With PBEsol + defect scattering theory, we obtain for the oxygen–vacancy complex (O_i–V_Al) in WAl5 (P6322, No. 182) (vacancy on the 2d Al site, in a hole beside the vacant site) (remark: not checked against measurements; only the initial slope, as a whole at.% may add far less; probably only metastable against splitting into two defects) an isotropic average of the dilute-limit defect resistivity per at.% of 53.2 μΩ cm per at.%.
With r²SCAN+rVV10, we obtain for a cluster of 6 Sn atoms on W(110) precovered with 0.5 ML of O at threefold sites in a (2×1) pattern (most favorable adsorption geometry found, cluster unreacted with the surface) (remark: this method missed its lab check; the flat form isn't level) an Eb = [n E_adatom/slab − E_cluster/slab − (n − 1) E_slab]/n of -0.01 eV, an energy to remove one atom from the cluster as an isolated adatom of 0.12 eV, a per-atom atomisation energy of the adsorbed cluster into gas-phase atoms, leaving the clean slab of 3.57 eV and an E_3 + E_3 − EN (adsorbed clusters, N the total number of atoms) of -0.10 eV.
Calculations on a 5-atom Re cluster on monolayer MoSe2 (lowest flat-lying form) with r²SCAN+rVV10 yield a min. d(Re–Re), intracluster of 2.22 Å, a min. distance to a surface selenium atom of 2.40 Å, an overall charge state of the cluster from Bader charge analysis of 0.76 e, a net Hirshfeld spin moment of the cluster of 1.3 μ_B and a cluster/support interaction energy with the isolated cluster kept at its adsorbed geometry (positive for attraction) of 4.34 eV.
Calculations on the nitrogen–nitrogen complex (N_O–N_O) in rutile SnO2 (charge -1, Cs but nearly C2h symmetry, local vibrational mode: the 2nd highest of 2, mainly a stretch of Sn-N) with HSE06 at r²SCAN's lattice (remark: its lab check passed, but had no case like this; may lie within the host's longitudinal optical band) yield a mode frequency (harmonic) of 778 cm-1.